Simulation summary

| compound | symmetry | case | theory | remark | result |
|---|---|---|---|---|---|
| Bi2Ge3Se6 | P21/m | - | r²SCAN+D4 | - | calculated E_g 0.69 eV |
| Ga3AlN4 | Pm | - | DFT-r2SCAN | - | V/N 11.1 A^3/atom |
| FeNi8Ga3 intermetallic | Immm, orthorhombic | - | DFT-r2SCAN | - | mass per unit volume 9.04 g/cm³; E_hull (compound itself excluded from the hull) 24 meV/atom; E_coh 4.46 eV atom⁻¹; total DOS at the Fermi energy 0.48 per eV per atom |
| K8Na3GaAl4F24 | Pm-3m | - | DFT-r2SCAN | - | elastic shear modulus 20 GPa; E 53 GPa |
| Ge16 Mo1 N1 Si31 Sn15 | P1, triclinic | (100) facet | DFT-r2SCAN | - | surface formation energy 1.04 J m⁻² |
| Li4Ca2Si2S3 | R-3m | neutral S vacancy | DFT-r2SCAN | - | total magnetic moment change ΔM upon vacancy formation 0.00 Bohr magnetons |
| Y2Pd intermetallic | I4/mcm, tetragonal | - | DFT-r2SCAN | the magnetic order is undecided | magnetic moment per atom 0.50 Bohr magnetons per atom |
| copper scandium oxide (CuSc15O24) | R-3, rhombohedral | (40-41) facet | DFT-r2SCAN | - | IP 6.37 eV |
| Ba2TiTaO6 | Fm-3m | neutral O vacancy | DFT-r2SCAN | - | total magnetic moment change ΔM upon vacancy formation -1.2 Bohr magnetons |
| Co2 N3 Si1 | Cmc21, orthorhombic | - | DFT-r2SCAN | - | formation energy -0.35 eV atom⁻¹ |
| Dy4 O5 S1 | P-3m1, trigonal | - | DFT-r2SCAN | - | elastic shear modulus 62 GPa; E 164 GPa |
| N1 Na1 S25 Ta4 Ti9 | P3, trigonal | - | DFT-r2SCAN | - | formation energy -1.41 eV atom⁻¹ |